methylated amorphous SiO2 (a model of SiOCH), with 2.8 Si-CH3 and 1.4 OH per nm², reaction O-H* + Si2Cl6 → O-Si(SiCl3)Cl2* + HCl at a full inhibitor layer of (dimethylamino)trimethylsilane (bound by SiMe3(NMe2) + H* → SiC3H9* + C2H7N; 0.7 per nm²), 1.45 nm² cell, gas at 10 Pa / transition-state theory on optB88-vdW//r2SCAN+rVV10 (remark: not checked against measurements; one patch of a glass that a learned potential made; the slab may have a lower form; with estimated vibrations) / base-10 logarithm of the per-site net rate in s⁻¹ at 250 °C, assuming no competing reactions: -8.5 / base-10 logarithm of the per-site net rate in s⁻¹ at 400 °C, assuming no competing reactions: -7.0 / base-10 logarithm of the per-site net rate in s⁻¹ at 550 °C, assuming no competing reactions: -6.0